Q: What does B3LYP-D4/C-PCM give for the second transition state in the aqueous cleavage of the Si-Sb bond of Si(OH)3-SbH2 (a cluster model of antimony-doped silicon) by HF (3 further explicit waters, etchant at 1 mol/L, associative path; at this point: Si-Sb breaks)?
A: The distance between the central Si and the leaving Sb is 3.212 Å and the imaginary frequency magnitude is 90 1/cm.

Q: What does LDA give for Ga-substituted perovskite BaTiO3 (1 Ga_Ti + 1 H_i per 8 f.u.) (0 K clamped monodomain response, lowest-energy atomic arrangement found, zero-stress geometry in P1, axes a_pc ≤ b_pc ≤ c_pc) (remark: the same calculation in r2SCAN+rVV10 missed its lab check; the cell is polar, so this may be a frozen ferroelectric's response)?
A: The smallest principal value of the zero-frequency dielectric tensor is 41.8, the middle eigenvalue of the static dielectric tensor is 72.1 and the static dielectric constant ε_s (largest principal component) is 199.

Q: What does transition-state theory with Eckart tunneling on ωB97M-V//ωB97X-D3(BJ) give for the gas-phase oxidative addition IrCl3 + HI → IrHCl3I (remark: this method missed its lab check on rates; overstated, as the saddle lies below the reactants; may be far slower at low pressure; strong spin-orbit coupling is left out)?
A: The log10(k_∞/cm³ molecule⁻¹ s⁻¹) at 100 °C is -9.7, the log10(k_∞/cm³ molecule⁻¹ s⁻¹) at 200 °C is -10.1, the log10(k_∞/cm³ molecule⁻¹ s⁻¹) at 300 °C is -10.5 and the log10(k_∞/cm³ molecule⁻¹ s⁻¹) at 400 °C is -10.8.

Task: estimate the HSE06 on r2SCAN geometries result for an In atom (bonded to 5 O; to 6 O without the defect; 2.41 Å from the defect) at an O vacancy (charge 0; the missing O was bonded to 1 In and 2 Ga; nearest metals Ga at 1.3 Å, Ga at 1.8 Å, In at 2.4 Å, Ga at 3.3 Å and Ga at 3.6 Å) in amorphous indium gallium oxide with an atomic In:Ga ratio of 1:5 (remark: such values missed their lab check, which had only other elements; a learned potential made the glass).
Answer: indium-115 quadrupolar coupling C_Q -262 MHz

Task: estimate the HSE result for Ga on As's site next to interstitial H in zinc-blende GaAs (F-43m) (in its lowest form at each charge) (remark: the spin is unsure).
Answer: lowest of the three principal elastic dipole components, charge +1, Fermi level pinned to the VBM (positive = lattice dilation) 1.1 eV, intermediate principal double-force moment of the defect (elastic dipole, positive = expansive), charge +1, Fermi level at the top of the valence band 9.5 eV and largest principal value of the elastic dipole tensor in charge state +1 with the Fermi level at the VBM (positive for lattice expansion) 11.1 eV

Q: What does r2SCAN+rVV10//rev-vdW-DF2 give for the reaction Ir(cyclo[CH2CH2CHCHCH2CHCHCH])(Cp)* → Ir(Cp)* + cyclo[CH2CH2CHCHCH2CHCHCH]* on Ir(100) (remark: this method puts whole depositions too far uphill; an adsorbate's ring lies on the surface, and has nearly left its metal)?
A: The ΔE_rxn (species adsorbed separately) is -0.67 eV.

Task: estimate the LAK on r2SCAN geometries result for an O atom (bonded to 2 Ga and 1 Zn; 2.75 Å from the defect) at an O vacancy holding two H (charge 0; as two H on metals; the missing O was bonded to 2 Ga and 1 Zn; nearest metals Ga at 1.8 Å, Zn at 2.0 Å, Zn at 3.0 Å, Zn at 3.1 Å and Ga at 3.2 Å) in amorphous gallium zinc oxide with an atomic Ga:Zn ratio of 1:1 (remark: such values missed their lab check; a learned potential made the glass; includes a lasting rearrangement of the glass).
Answer: nuclear quadrupole coupling constant C_Q of ¹⁷O 4.61 MHz

Q: What does G0W0@ωB97X-D3(BJ)//ωB97X-D3(BJ) give for gaseous RuCl3 (name: ruthenium trichloride) (remark: not checked against measurements)?
A: The binding energy of occupied level 1, counted from the highest, with levels of like energy grouped is 9.8 eV, the binding energy of occupied level 2, counted from the highest, with levels of like energy grouped is 10.3 eV, the binding energy of occupied level 3, counted from the highest, with levels of like energy grouped is 10.8 eV, the binding energy of occupied level 4, counted from the highest, with levels of like energy grouped is 10.9 eV, the binding energy of occupied level 5, counted from the highest, with levels of like energy grouped is 11.2 eV and the binding energy of occupied level 6, counted from the highest, with levels of like energy grouped is 11.5 eV.

Q: What does r2SCAN+rVV10//rev-vdW-DF2 give for the surface reaction CH3CH2OH(ads) → CH2CH2OH(ads) + H(ads) on Mo(110) precovered with 2.3 ethylcyclopentadienyl groups per nm² (simulation cell of 1.75 nm² in the surface plane) (remark: the same calculation in rev-vdW-DF2 missed its lab check on clean surfaces' barriers)?
A: The transition-state energy relative to the adsorbed reactant is 0.72 eV, the E_a,rev (from separately adsorbed products) is 1.17 eV and the transition-state energy referenced to the vapor-phase reactant is 0.16 eV.

Task: estimate the RPBE on rescaled r2SCAN geometries result for an unsupported (111) film with a thickness of 0.94 nm, made of scandium trialuminide (Pm-3m) (4-layer slab at 300 K, current in the [10-1] direction) (remark: not checked against measurements).
Answer: Sharvin conductance per width G_Sh/W at a Fermi-level offset of -0.1 eV 4.91 G₀/nm and Sharvin conductance per width G_Sh/W at a Fermi-level offset of +0.2 eV 5.40 G₀/nm

Q: What does rev-vdW-DF2 give for a single Fe adatom on diamond(111), with one H on each top C atom (remark: the same calculation in r2SCAN+rVV10 missed its lab check on barriers)?
A: The hopping diffusion barrier E_hop along the lowest-barrier direction is 0.001 eV.

Task: estimate the r2SCAN ΔSCF on r2SCAN+rVV10 geometries result for a surface Ga atom (bonded to 3 N, and to Cl of the adsorbate; 0.1 Å below the adsorbate-free surface's top heavy atom; Ga-N 1.84 to 1.95 Å, Ga-adsorbate Cl 2.34 Å; one of 2 alike) beside intact adsorbed TaCl5 on bare, unpassivated (10-10) GaN (surface coverage 1.01 nm⁻²) (remark: its lab check passed, but had no case like this; partly dissociated, with a bond stretched by over 18%; its calibration, in a metal, may not carry over).
Answer: Ga 2p3/2 BE (vs. E_vac of the adsorbate-free surface, one-point calibration to experiment) 1121.84 eV